Simulation summary

r2SCAN predicts that Si3B11 (space group Cm) has a calculated energy band gap of 0.00 eV. AMSET without the carriers' screening of phonons (r²SCAN's bands fitted to HSE06's, with spin-orbit coupling) predicts that the lead tin selenide PbSnSe2 (space group P2_1/c) (temperature: 600, bands: hse06, carriers: electrons, doping: 19) has a μe (AMSET, 600 K) of 43 cm2/V·s, an electron drift mobility along the second-best axis at T = 600 K from AMSET of 41 cm2/V·s, a POP share of the total electron scattering rate at 600 K (pure crystal) of 98 %, an electron POP scattering rate at 600 K (undoped crystal) of 111.0 per ps, an electron mobility at n = 10¹⁹ cm⁻³ and 600 K (AMSET) of 41 cm2/V·s and an electrical conductivity σ calculated with AMSET for 10¹⁹ cm⁻³ electron doping at 600 K of 65 S/cm. r²SCAN+rVV10, for the best-conducting or the mean polarisation gives Li17Mg5Pd7Ge7Te4 (space group R3m) a lowest plasmon excitation energy (polarization-averaged or polarized along the best-conducting direction) of 2.06 eV. r²SCAN+U gives the magnesium nickel manganese oxide Mg8Ni3Mn2O13 (space group P1) a calculated energy band gap of 2.86 eV. optB86b-vdW gives BiRuIrTeSe2 (space group Pc) a ρ of 10.53 g cm⁻³ and an E_compound − E_competing phases of 50 meV per atom. r2SCAN gives Be2Ge3O8 (space group Pmn2_1) a formation energy from the elements of -2.14 eV/atom. r2SCAN gives intermetallic Mg4Ga3Al (space group I4/mcm) a formation energy from the elements of -0.11 eV/atom. r2SCAN predicts that the potassium gallium telluride KGaTe2 (space group I4/mcm) has a calculated smallest valence-to-conduction band separation at the same k-point of 1.24 eV. r2SCAN predicts that Cs4In4O7 (space group C2) has a r2SCAN high-frequency relative permittivity of 3.97. r2SCAN gives Ti6Ni16Si7 (space group Fm-3m) a ρ of 6.94 g cm⁻³, an E_compound − E_competing phases of -72 meV per atom, a cohesion energy of 5.39 eV/atom and an electronic density of states at the Fermi level N(EF) of 0.58 per eV per atom. r2SCAN predicts that the magnesium hafnium zirconium nitride Mg2HfZr3N6 (space group P-1) has a polarization-dependent reflectance difference (555 nm) of 11 points. Boltzmann equation in the hybrid HSE06 gives Zn2InPS2 (space group Cmc2_1) (temperature: 300) a mean phonon thermal conductivity at 300 K from Boltzmann transport with the HSE06 hybrid functional of 23.10 W/m-K, a HSE06-BTE phonon thermal conductivity at 300 K, minimised over all directions of 22.24 W/m-K, a κL,max/κL,min at 300 K (HSE06, BTE) of 1.06, a mean ratio of phonon linewidth to phonon frequency at 300 K from the Boltzmann equation with HSE06 force constants of 1.80 % and an off-diagonal fraction κOD/κL at 300 K from phonon Boltzmann transport at the HSE06 level of 1.00 %.